Simulation summary

Sr2Mg4SnGe3 in C222, Ca substituting for Sr, 1 in 6
functional: DFT-r2SCAN
unit-cell parameter a: 6.479 Å
lattice parameter b: 6.508 Å
lattice constant c: 11.49 Å
average distance from the impurity site to the 16 nearest atoms: 3.573 Å
volume change per atom: -0.748 %

monoclinic Ga2In3AsSb4 in Cm, (010) face, film 8.9 angstroms in thickness
functional: PBEsol+D3(BJ)
valence band maximum below the vacuum level: 4.6 eV

rhombohedral CuPtBa2 in R3m
functional: DFT-HSE06
calculated band gap: 0.0 eV

hexagonal Ni3Mo in P6_3/mmc, Mo(Ni)⁰ center, supercell of 24 atoms
functional: DFT-PBEsol
DOS within ~0.4 eV of E_F: 0.953 states/eV per atom

anatase TiO2 in I4_1/amd, (101) face, film 3.5 angstroms in thickness
functional: DFT-PBEsol
electron affinity χ: 4.7 eV
experiment: TiO2 (anatase, I41/amd): electron affinity 4.1 eV (conduction band minimum relative to vacuum)

hexagonal Al3Pt2Y in P6/mmm, Ni(Al) center, site fraction 1/18
functional: DFT-r2SCAN
DOS within ~0.4 eV of E_F: 0.406 states/eV per atom

tetragonal MnScGe in P4/nmm, (001) face, film 13.4 angstroms in thickness
functional: DFT-PBEsol
surface energy: 1.0 J m-2

ZrMoN2 in R-3
functional: r2SCAN+D3(BJ)
DOS within ~0.4 eV of E_F: 0.299 states/eV per atom

tetragonal MgSO4 in I4_1/amd, (110) face, film 7.0 angstroms in thickness
functional: DFT-r2SCAN
valence band maximum below the vacuum level: 8.3 eV

orthorhombic Mo13Nb3 in Amm2
functional: DFT-r2SCAN
DOS within ~0.4 eV of E_F: 0.518 states/eV per atom

rhombohedral Al8Mn5 in R3m, Co(Al) center (next to 8 Al and 4 Mn), site fraction 1/16
functional: PBEsol+DMFT
maximum long-time d-shell magnetic moment in the paramagnetic phase: 1.046 Bohr magnetons
largest instantaneous d-electron local moment: 2.208 Bohr magnetons

rhombohedral CoCuS2 in R-3m, (11-20) face, film 14.9 angstroms in thickness
functional: r2SCAN+rVV10
electron affinity χ: 5.3 eV

Mn2HfP2, slab cut parallel to the (100) plane, thickness ≈ 8 Å, indices referred to the ordered cell, Cr substituted for the outermost Mn
functional: DFT-r2SCAN
remark: doubtful
vacuum work function: 4.2 eV

cubic Ni4IrW in F-43m
functional: DFT-PBEsol
atomic volume: 12 Å³/atom

tetragonal Ga5ZnY in P4/mmm, V(Ga)⁰ center (11-fold site), supercell of 28 atoms
functional: BEEF-vdW
DOS within ~0.4 eV of E_F: 0.363 states/eV per atom

orthorhombic Zn2Mg5O7 in Immm, Ca(Mg) center (site 1 of 3), 20% Ca doping
functional: rev-vdW-DF2
calculated max. energy gap near E_F: 2.817 eV
calculated energy gap between occupied and unoccupied states: 2.817 eV

CsAuSe2S in C2/c, (001) surface, 14.1 Å film
functional: r2SCAN+D3(BJ)+SOC
calculated minimum direct energy gap: 1.941 eV

orthorhombic NiCoTi2 in Amm2
functional: SevenNet-0 (machine-learned potential)
highest Gamma-point phonon wavenumber of the calculated cell: 259.5 cm⁻¹

cubic VHfF6 in Fm-3m, Ti(V) center, site fraction 1/4
functional: SOGGA
net spin magnetisation per cell: 8.97 Bohr magnetons
highest spin moment of any atom: 2.628 Bohr magnetons

As2Se3, Si substituting for As (6-fold site) in a sheet, 6.25% Si
functional: DFT-r2SCAN
distance between the outermost atomic planes: 6.040 Å
average distance from the impurity site to the 6 nearest atoms: 2.491 Å
relative variation of the area per atom: 0.351 %

tetragonal PtS in P4_2/mmc, Re(Pt) center, site fraction 1/16
functional: mTASK
remark: doubtful: the cell's symmetry or starting geometry may have kept it from a lower structure
calculated max. energy gap near E_F: 0.627 eV
calculated energy gap between occupied and unoccupied states: 0.070 eV
experiment: PtS (tetragonal, B17, P42/mmc): band gap 0.64 eV (polycrystal, thermal gap, p-type)

tetragonal Pt2CoHf in I4/mmm, (100) face, film 7.8 angstroms in thickness
functional: DFT-r2SCAN
remark: doubtful: it includes the strain energy of another functional's geometry
surface energy: 2.5 J m-2

rhombohedral Ti5C4O in R-3m
functional: HISS
DOS within ~0.4 eV of E_F: 0.275 states/eV per atom

rhombohedral InSbTe2 in R-3m, Bi(Te) center, 7.14% Bi doping
functional: DFT-r2SCAN
calculated energy gap between occupied and unoccupied states: 0.000 eV